DFT results

| Crystal | Symmetry | System | Theory | Surface formation energy [J m-2] |
|---|---|---|---|---|
| calcite-type scandium borate | R-3c, no. 167 | (01-12) surface plane, terminated by a half-occupied layer of BO over O | r2SCAN | 1.13 |